## Pb2SnTiO6 (P4mm)
LDA results
remark: doubtful: it includes the strain energy of another functional's geometry
energy relative to the Fm-3m phase: -16.02 meV atom⁻¹

## rhombohedral double perovskite Ba2BiTaO6
r²SCAN results
remark: doubtful: it includes the strain energy of another functional's geometry
energy relative to the Fm-3m phase: -14.16 meV atom⁻¹

## MnCu2Ga (P4/mmm, #123)
WC results
remark: not the ground state; doubtful: it includes the strain energy of another functional's geometry
energy relative to the Fm-3m phase: 16.45 meV atom⁻¹

## Cu2Ge (Pnma, #62)
SevenNet-l3i5 (machine-learned potential) results
remark: doubtful: it relaxed to a cell whose proportions differ from the given one's by over 8%
energy relative to the Fm-3m phase: -96.53 meV atom⁻¹